First-principles data

Compound; Space group; Case; Functional; Result; lab value
Mg3 O4 Zn1; Pmm2; chlorine on the oxygen site (site 3 of 4), 1 of 16 replaced; GGA-PBEsol; "calculated largest energy gap near the Fermi level 1.691 eV; calculated HOMO-LUMO energy gap ΔEHL 0.000 eV"; -
GaN; P63mc; under +4.5% of biaxial strain in the (0001) plane; GGA-PBE; "unit-cell edge length a 3.364 Å; lattice parameter c 5.143 Å"; unstrained GaN (P63mc): a = 3.19, c = 5.189 Å